First-principles data

At the TM level, a neutral vacancy on the In sublattice (V_In) (next to 4 In and 8 Sc) in Sc₂In₃ in P4/m, #83 (Sc-rich environment, 30 atoms per supercell) (remark: doubtful: it includes the strain energy of another functional's geometry) shows a formation enthalpy of 1.7 eV. According to optB88-vdW, a neutral S vacancy (site 1 of 3) in a sheet of Hf2S3Te (36-atom cell, from the pure elements) (remark: doubtful: it includes the strain energy of another functional's geometry) has a formation enthalpy of 4.2 eV. At the mBEEF level, a neutral He interstitial in Sc5CuS8 in F-43m (28-atom cell, from the pure elements) (remark: doubtful: it includes the strain energy of another functional's geometry) shows a formation enthalpy of 0.5 eV. At the SCAN+rVV10 level, a neutral Mo vacancy (next to 8 Mo) in NbW2Mo5 in I4/mmm (32-atom cell, from the pure elements) (remark: doubtful: it includes the strain energy of another functional's geometry) shows a formation enthalpy of 4.1 eV. According to PET-OMat-S (machine-learned potential), a neutral Zn-on-Ti antisite (Zn_Ti) (site 1 of 2) in Ti₂Ir₂Co₂ZnAl in P-4m2, #115 (vs. pure elements, 32 atoms/cell) has a formation enthalpy of 1.4 eV. According to MACE-MPA-0 (machine-learned potential), a neutral Ni-on-Sb antisite (Ni_Sb) (site 2 of 3) in La₂NiCdSb₄ in P-4m2, #115 (vs. pure elements, 32 atoms/cell) has a formation enthalpy of 1.4 eV. At the r2SCAN+SOC level, a neutral As self-interstitial (Asᵢ) in Y₂ScAs₂ in P4/mbm, #127 (vs. pure elements, 30 atoms/cell) (remark: doubtful: it includes the strain energy of another functional's geometry) shows a formation enthalpy of -1.5 eV. According to GGA-PBEsol, a neutral Ta-on-Fe antisite (Ta_Fe) in Ta₂FeB₂ in P4/mbm, #127 (vs. pure elements, 30 atoms/cell) has a formation enthalpy of 0.8 eV. At the MACE-MPA-0+D3(BJ) (machine-learned potential) level, a neutral vacancy on the Rb sublattice (V_Rb) in RbKBrI in P4/mmm, #123 (vs. pure elements, 32 atoms/cell) shows a formation enthalpy of 3.5 eV. At the HSE level, a neutral vacancy on the Br sublattice (V_Br) in RbZn₂BO₃Br₂ in R32, #155 (vs. pure elements, 36 atoms/cell) shows a formation enthalpy of 3.8 eV. According to GGA-PBEsol, a neutral V vacancy (5-fold site) in TaNbV2O10 in P1 (28-atom cell, from the pure elements) (remark: doubtful: it relaxed to a cell whose proportions differ from the given one's by over 8%) has a formation enthalpy of 11.6 eV. At the r2SCAN+D3(BJ) level, a neutral vacancy on the Te sublattice (V_Te) (site 4 of 9) in Sc₂Bi₃SbTe₉ in P1, #1 (vs. pure elements, 30 atoms/cell) shows a formation enthalpy of 1.7 eV. At the r2SCAN+rVV10 level, a neutral vacancy on the Pd sublattice (V_Pd) in a sheet of palladium selenite (vs. pure elements, 40 atoms/cell) (remark: doubtful) shows a formation enthalpy of 2.1 eV. According to PET-OMat-S (machine-learned potential), a neutral Au-on-In antisite (next to 1 Ag, 1 Au, 3 In and 4 Ni) in Ni4AuAgIn6 in P2/m (36-atom cell, from the pure elements) has a formation enthalpy of 0.2 eV. According to r²SCAN, a neutral vacancy on the In sublattice (V_In) (site 2 of 2) in In₃AlAs₂Sb₂ in Fmm2, #42 (vs. pure elements, 32 atoms/cell) has a formation enthalpy of 3.0 eV. At the vdW-DF2 level, a neutral Au self-interstitial (Auᵢ) in YAu₂Al₃ in P6/mmm, #191 (vs. pure elements, 54 atoms/cell) (remark: doubtful: it includes the strain energy of another functional's geometry) shows a formation enthalpy of 0.0 eV.